compound  space group  system  functional  remark  result
amorphous SiO2 with 4.1 F atoms/nm²  -  Hf atom (bonded to 4 F, and to 2 O of the surface) of intact adsorbed HfF4, coverage 0.69 × 10¹⁴ cm⁻²  r2SCAN ΔSCF on r2SCAN+rVV10 geometries  its lab check passed, but had no case like this; one small patch, and a learned potential made the glass; the surface is metastable, as it has a lower form; its calibration, in a metal, may not carry over; less sure for a transition metal in a compound  Hf 4f7/2 BE (vs. E_vac of the adsorbate-free surface, one-point calibration to experiment) 23.92 eV
diffusion of Mg in the plane of the coincidence interface of Cu(111) with Si-terminated 3C-SiC(111)  -  13:9 coincidence cell, rotation angle 13.9°, SiC strained by -1.4% and -1.4%  r2SCAN  this method missed its lab check; an idealized interface  activation energy for diffusion along [-101] (including any defect formation energy) 1.71 eV; activation energy for diffusion along [1-21] (including any defect formation energy) 1.71 eV; change in diffusion activation energy from bulk to boundary (direction of lowest activation energy) -0.08 eV; ΔQ + E_seg for the direction of lowest activation energy, with ΔQ = Q_gb − Q_bulk -0.34 eV
hydroxylated α-Al2O3(0001), with 15.3 bridging OH per nm²  -  C atom (in a molecule with no bond to the surface; bonded to 2 H, O and C) of intact adsorbed BuOH, coverage 0.73 per nm²  HSE06 ΔSCF on r2SCAN+rVV10 geometries  not checked against measurements  core-level C 1s binding-energy shift (relative to C bonded to 2 H, O and C in gaseous BuOH) -1.05 eV
m-hafnium(IV) oxide  -  N substitutional on O complexed with a Sc substitutional on Hf (N_{O}–Sc_{Hf}), charge +1, spin 1/2, on the O site with 3 Hf at a mean 2.08 Å, about C1 symmetry, nucleus: Hf with 7 O at 2.07 to 2.26 Å, 3.1 Å from the atom with the most spin  r2SCAN on HSE06 geometries  -  ∫(ρ↑ − ρ↓) dV over the atom's Voronoi cell 0.007 electrons
amorphous In-Zn-O with In:Zn = 1:5  -  O atom (bonded to 2 In and 2 Zn; 3.45 Å from the defect) at an O vacancy (charge +2; the missing O was bonded to 1 In and 3 Zn; nearest metals Zn at 2.0 Å, Zn at 2.2 Å, Zn at 2.5 Å, In at 2.6 Å and In at 3.3 Å)  HSE06 on r2SCAN geometries  such values missed their lab check; a learned potential made the glass; the sign means little, as η is near 1  ¹⁷O QCC (C_Q) -1.10 MHz
the reaction RhCp(CO)2(g) + 29/4 O2(g) → Rh(s) + 7 CO2(g) + 5/2 H2O(g)  -  -  r2SCAN+rVV10//rev-vdW-DF2  this method missed its lab check, putting depositions too far uphill  ΔE_el for the reaction -31.19 eV; Gibbs free energy of reaction at 200 °C and 1 bar partial pressure of each gas -31.39 eV; Gibbs free energy of reaction at 300 °C and 1 bar partial pressure of each gas -31.48 eV; Gibbs free energy of reaction at 400 °C and 1 bar partial pressure of each gas -31.58 eV
H_i near the a-HfO2/a-Al2O3 interface  -  distance to interface 1 = 1.0 Å, in a-Al2O3, CN(O) = 1 at q = +1, CN(Al) = 1 and CN(Hf) = 1 at q = -1  TASK  one site in one model; the same calculation in HSE06 missed its lab check  +1/-1 trap level above the valence band edge of amorphous HfO2 3.08 eV
Zn4SeS3  P-43m  Bi on Se's site, an ordered alloy  HSE06  not checked against measurements  300 K emission peak width (FWHM) for capture of a VBM hole by the -1 charge state 0.38 eV
ordered GeSe0.25S0.75  P-1, triclinic  C substitutional on Ge (C_{Ge}), ordered alloy, host site 2i (neighbors: 2 × S, 1 × Se, ⟨d⟩ = 2.47 Å)  HSE06  -  no-phonon line energy for electron trapping by the defect in charge state +1 0.86 eV
non-defective Al-O bond near the Al2SiO5-on-GaN(0001) interface  -  1.1 Å into the amorphous Al2SiO5 from interface 2, the N face, (000-1), of GaN against Al2SiO5, total charge 0, reaction: Al-O + H2 → Al-H + H-O  RPBE  one path at one site in one model; the bonds that change differ from those named; the products have a lower arrangement; not checked against measurements  final-state energy on the reaction path, measured from the unreacted neutral site and isolated H2 2.44 eV
gaseous Cr(CO)4(PMe3)  -  name: tetracarbonyl(trimethylphosphine)chromium  ωB97M-V//ωB97X-D3(BJ)  not checked against measurements; far from the other functionals; the double hybrid and the other functionals disagree; a ground state's spin is unsure  adiabatic ionisation energy 6.47 eV
bare Ru(0001) surface  -  band of the N-C stretch of CH2 bonded to N and Ru (mixed with the N-C stretch of CH3 bonded to N; one mode per cell) at the reacting site after the step NMe2* → MeN=CH2* + H* (earlier: NMe2 is adsorbed alone), 1.0 nm² supercell  rev-vdW-DF2  such values missed their lab check in r2SCAN+rVV10; the product may have lower forms  harmonic vibrational wavenumber ν̃ 907 cm-1
zinc-blende GaSb  F-43m  B migration by the interstitial mechanism, path: the lowest for long-range travel, charge +1  r2SCAN  a rival form or path lies close; not checked against measurements  activation volume for migration (positive when the barrier increases with pressure) 10.5 Å³; rate of change of the diffusion barrier with equibiaxial tensile strain in the (001) plane, lowest value over orientations -69 meV/%; rate of change of the diffusion barrier with equibiaxial tensile strain in the (001) plane, highest value over orientations 17 meV/%; smallest signed change in migration barrier per unit tensile strain over all orientations, uniaxial stress along [110] -72 meV/%; upper limit over orientations of the slope of hopping barrier versus tensile strain, uniaxial loading along [110] 16 meV/%
bare (0001) β-Si3N4  -  C atom (in C5HF6O2; bonded to H and 2 C, and to Si of the surface) of reacted hexafluoroacetylacetone (enol) (split into C5HF6O2 (on N and Si) and H (on N)), coverage 0.67 × 10¹⁴ cm⁻²  PBEsol ΔSCF on r2SCAN+rVV10 geometries  not checked against measurements; the surface is metastable, as it has a lower form; other products may be lower  C 1s core-electron binding energy shift (ΔCEBE) relative to C bonded to H and 2 C in the free Hhfac molecule -1.49 eV
a-In–Ga–Zn–O with cation ratio In:Ga:Zn = 3:2:1  -  O atom (bonded to 3 In and 1 Zn; 1.79 Å from the defect) at interstitial H (charge +1; as a hydroxyl; nearest metals In at 2.3 Å, In at 2.5 Å, In at 2.6 Å, Zn at 2.7 Å and In at 2.8 Å)  r2SCAN  such values missed their lab check; a learned potential made the glass  ¹⁷O QCC (C_Q) 2.77 MHz; quadrupolar asymmetry parameter η_Q 0.65
cerium-doped c-SrTiO3 (Pm-3m) (Ce on 6.25% of Ti sites, 1.0×10²¹ Ce atoms per cm³)  -  regularly spaced neutral dopants, constrained to the pristine r2SCAN cell, no SO coupling  LAK on r2SCAN geometries  not checked against measurements; forms that distort the whole host were lower  electron–dopant scattering potential (rms matrix element × cell volume) for states 0.80 Å⁻¹ apart and 0.09 eV from the band edge 120 eV Å³